First-principles data

[rVV10] W2N3 (P63/mmc), S substituting for N (3-fold site), 1 in 24: substitutional energy = -1.58 eV
[DFT-HSE06] Cu2RhBa (R-3m) (remark: doubtful: it includes the strain energy of another functional's geometry): formation energy from the elements = -0.12 eV per atom
[optB88-vdW] Mo3NbS6Se2 (Pm), Sb_Se (next to 1 Mo and 2 Nb), 1/4 substitution: electronic density of states near the Fermi level (within about 0.4 eV) = 0.255 states/eV per atom
[DFT-r2SCAN] GaInAuCa (C2/m): minimum interatomic distance = 2.683 Å
[DFT-r2SCAN] Al2La2Ge (Cmcm), neutral V_La (12-fold site), simulation box of 30 atoms: mean radial displacement of the defect's first coordination shell (positive outward) = -0.066 Å, largest atomic shift in the host crystal = 0.571 Å
[DFT-HSE06] beta-Ge3N4, Ru_Ge, 1/12 substitution: theoretical maximum bandgap in the neighbourhood of the Fermi energy = 2.108 eV, theoretical energy gap between occupied and unoccupied states = 2.108 eV
[DFT-PBEsol] Ru3WSi2 (P4/mmm): electronic density of states near the Fermi level (within about 0.4 eV) = 0.417 states/eV per atom, G_H = 141.0 GPa, Young's modulus (Voigt–Reuss–Hill average) = 365.9 GPa, c11 = 559.4 GPa, c12 = 140.8 GPa, c13 = 206.5 GPa
[rVV10] HfSn4S9Se (Cm), sheet, 2 layers: CBM depth below vacuum = 5.87 eV
[PET-OMAD-S (machine-learned potential)] Hf2Al (I4/mcm), (100) surface, 16.9 Å film: γ_surf = 2.10 J m⁻²
[TASK] Al2S3 (I41md), neutral V_Al, simulation box of 40 atoms: cell spin magnetic moment = 1.003 Bohr magnetons, largest local magnetic moment (spin contribution) = 0.324 Bohr magnetons
[DFT-HSE06] Zr3TaSe8, sheet: work function = 5.10 eV
[DFT-PBEsol] MgMo4Ir5 (P4/mmm), neutral Mo vacancy (site 2 of 2), 40-atom cell: electronic density of states near the Fermi level (within about 0.4 eV) = 0.720 states/eV per atom